DFT results

YV4Al8 (I4/mmm) by GGA-PBE → E<sub>f</sub> -0.3 eV per atom
Zr<sub>2</sub>PtNi (P4/mmm) by r²SCAN (remark: doubtful: it includes the strain energy of another functional's geometry) → E<sub>f</sub> -0.7 eV per atom
TiRuNiSi<sub>2</sub> (I-4m2) by SCAN (remark: doubtful: it includes the strain energy of another functional's geometry) → E<sub>f</sub> -0.6 eV per atom
HfTiB<sub>2</sub> (Pmc2<sub>1</sub>) by GGA-PBE (remark: doubtful: it includes the strain energy of another functional's geometry) → E<sub>f</sub> -0.8 eV per atom